[ωB97M-V//ωB97X-D3(BJ)] gas-phase dissociation CF3SH⁻ (in loosely held pieces) → CF3 + SH⁻, parent molecule: trifluoromethanethiol (remark: not checked against measurements): ΔE_diss(0 K) = 1.84 eV
[ωB97M-V//r2SCAN+rVV10] Si(100)-(2×1) with Cl-Si-Si-Cl surface dimers (one Cl per dimer atom), reaction Si2H6 → SiH2(SiH3)* + H* (opening one of the surface's Si-Si bonds), 1.18 nm² cell (remark: r2SCAN+rVV10 missed its lab check on barriers; a higher saddle may lie on the way): E_TS relative to the separated reactants = 2.03 eV